Calculated properties

r2SCAN meta-GGA gives the N_{O} defect (site 2 of 2) in rhombohedral RuCa3O6 (space group R-3) (sublattice concentration 1/24) a total magnetic moment per cell of 7 μB and a maximum local spin moment of 1.325 μB.

r2SCAN meta-GGA gives the N_{O} defect (2-fold site) in trigonal Al2SrGe2O8 (space group P-3) (sublattice concentration 1/24) a total magnetic moment per cell of 1 μB and a maximum local spin moment of 0.659 μB.